DFT results

At the r²SCAN+D4 level, the (11-20) surface of CsRbLa2O4 in P-6m2 (5.6 Å film) shows an EA of 0.75 eV.
According to vdW-DF-C09, RbLi₂InCl₆(11-20) surface in R-3, no. 148 (9.6 Å thick film) has an EA of 3.96 eV.
At the DFT-PBEsol level, LaAgOSe(100) surface in P4/nmm, no. 129 (10.2 Å thick film) shows an EA of 2.88 eV.
According to HISS, the (11-20) surface of CdZn2S3 in R3m (5.8 Å film) has an EA of 3.26 eV.
According to N12-SX, the (11-20) surface of In3Ga2P4Sb in R3m (6.2 Å film) has an EA of 4.31 eV.
According to DFT (LDA), the (001) surface of Y2Se3 in Fddd (12.1 Å film) has an EA of 3.86 eV.
At the HSE06+D3 level, a freestanding sheet of ordered SnS₁.₂Se₀.₈ in C2/m, no. 12 (layer number N = 1) shows an EA of 4.92 eV.
At the r²SCAN+rVV10 level, LaMnSbO₆(11-20) surface in P312, no. 149 (10.2 Å thick film) shows an EA of 4.78 eV.
At the HSE12s level, LaNiO₆I(11-20) surface in P312, no. 149 (7.8 Å thick film) shows an EA of 4.73 eV.
According to rVV10, a freestanding sheet of Bi₂SSe₂ in R3m, no. 160 (layer count 2) (remark: doubtful) has an EA of 5.90 eV.
According to HISS, Na₂ZnSiSe₄(100) surface in I-4, no. 82 (6.7 Å thick film) has an EA of 2.99 eV.
At the HISS level, the (10-11) surface of Li2ZrF6 in P-31m (12.6 Å film) shows an EA of 2.54 eV.
According to r²SCAN+SOC, BaCaSn(010) surface in Pnma, no. 62 (10.5 Å thick film) has an EA of 2.32 eV.
At the DFT-r2SCAN level, the (100) surface of HfO2 in C2/m (5.2 Å film) shows an EA of 2.83 eV. Experiment gives HfO2 (phase not stated) an electron affinity of 2.7 eV.
According to DFT (LDA), ordered InAs₀.₂Sb₀.₈(010) surface in Cm, no. 8 (9.1 Å thick film) has an EA of 3.95 eV.
According to DFT-HSE06, Hg₂InSe(110) surface in C2/m, no. 12 (7.8 Å thick film) has an EA of 3.80 eV.